{"compound": "Hf2Ni2Ga(100) surface", "space_group": "P4/mbm, No. 127", "system": "thickness t = 10.3 Å", "method": "r²SCAN", "mean distance to the nearest neighbour [Å]": 2.539, "distance between the film's outermost nuclei [Å]": 8.893, "shortest distance between two atoms [Å]": 2.447}
{"compound": "Pd6ZnIn5(010) surface", "space_group": "C2/m, No. 12", "system": "thickness t = 13.7 Å", "method": "r²SCAN", "mean distance to the nearest neighbour [Å]": 2.714, "distance between the film's outermost nuclei [Å]": 11.72, "shortest distance between two atoms [Å]": 2.596}
{"compound": "SrIn2I4(110) surface", "space_group": "C2/m, No. 12", "system": "thickness t = 13.3 Å", "method": "HSE", "mean distance to the nearest neighbour [Å]": 3.194, "distance between the film's outermost nuclei [Å]": 11.92, "shortest distance between two atoms [Å]": 3.153}
{"compound": "TiFe2Rh(110) surface", "space_group": "F-43m, No. 216", "system": "thickness t = 6.2 Å", "method": "GGA-PBEsol", "remark": "doubtful", "mean distance to the nearest neighbour [Å]": 2.482, "distance between the film's outermost nuclei [Å]": 4.186, "shortest distance between two atoms [Å]": 2.437}